DFT results

crystal & symmetry & case & functional & remark & result \\
\hline
trigonal Hf3S4Te2 & P3m1, no. 156 & neutral hafnium monovacancy (site 3 of 3), 36-atom supercell, referenced to the pure elements & PET-OMAD-S (machine-learned potential) & doubtful: it includes the strain energy of another functional's geometry & ΔEf 4.61 eV \\
monoclinic ordered Ga0.5Al0.5As0.125P0.125Sb0.75 & Cm, no. 8 & - & r2SCAN & - & density of states N(E) averaged over approximately EF ± 0.4 eV 0.046 states/eV per atom; alloy formation enthalpy from the P3m1 parent compounds Ga2Al2AsSb3 and Ga2Al2PSb3 -0.353 meV per atom \\